Ga₆InP₇ in I-4m2, no. 119 / BEEF-vdW / electron effective mass: 0.09 m_e